Calculated properties

| Formula | Case | Theory | Remark | Relative energy of OH beside two trapped electrons with respect to the hydride (q = -1) [eV] |
|---|---|---|---|---|
| hydrogen interstitial defect in a-In-Sn-O, In/Sn = 5/1 | mean over sites | r2SCAN | a learned potential made the glass; not checked against measurements; some of its traps are shallow in r2SCAN, and may ionise in a larger cell | -0.51 |